4H-SiC, complex formed by beryllium replacing silicon and an interstitial hydrogen atom (Be_Si–Hᵢ), Si site with quasi-cubic stacking, spin magnetic moments of 1 μB in the 0 charge state and 0 μB in the -1 charge state, with the -1 state in a metastable atomic configuration by DD-r²SCAN (remark: such values missed their lab check) → photon energy of vertical emission on electron capture at charge 0, if radiative 2.54 eV, vertical hole photoionization energy of the defect in charge state 0 0.96 eV
monoclinic HfO₂, gold replacing hafnium (Au_Hf), net magnetization 0 μB (q = -1), 1 μB (q = -2) by DFT (r2SCAN) (remark: such energies were too low in their lab check) → photon energy of vertical emission on electron capture at charge -1, if radiative 0.67 eV, vertical photoionization energy for electron emission from charge state -2 3.08 eV
beta-Si₃N₄ [P6₃/m], complex formed by germanium replacing silicon and a nitrogen vacancy defect (Ge_Si–Vac_N), N site type: 3 × Si at mean 1.74 Å, spin polarization 1 μB at q = -2 and 0 μB at q = -3, metastable minimum used for q = -3 by DD-r²SCAN (remark: such values missed their lab check) → photon energy of vertical emission on electron capture at charge -2, if radiative 0.40 eV, vertical photoionization energy for electron emission from charge state -3 2.52 eV, vertical emission energy for radiative hole capture at charge state -3 4.43 eV, vertical hole photoionization energy of the defect in charge state -2 6.56 eV
wurtzite GaN [P6₃mc], ruthenium replacing gallium (Ru_Ga), net magnetization 0 μB (q = +1), 1 μB (q = 0) by HISS (remark: such values missed their lab check) → photon energy of vertical emission on electron capture at charge +1, if radiative 0.72 eV, vertical photoionization energy for electron emission from charge state 0 2.21 eV, vertical emission energy for radiative hole capture at charge state 0 1.84 eV, vertical hole photoionization energy of the defect in charge state +1 3.34 eV
low quartz (SiO₂), complex formed by tin replacing silicon and an oxygen vacancy defect (Sn_Si–Vac_O), net magnetization 0 μB (q = +2), 1 μB (q = +1) by DFT (r2SCAN) (remark: it has rearranged away from the named sites; one charge is never the lowest (negative U); an unsure charge correction; such energies were too low in their lab check) → photon energy of vertical emission on electron capture at charge +2, if radiative 2.54 eV, vertical hole photoionization energy of the defect in charge state +2 4.07 eV
diamond cubic Si [Fd3̄m], substitutional titanium impurity (Ti_Si), net magnetization 0 μB (q = 0), 1 μB (q = -1) by hybrid DFT (HSE06) (remark: such energies were too low in their lab check) → photon energy of vertical emission on electron capture at charge 0, if radiative 0.16 eV, vertical photoionization energy for electron emission from charge state -1 0.22 eV, vertical emission energy for radiative hole capture at charge state -1 0.92 eV, vertical hole photoionization energy of the defect in charge state 0 0.98 eV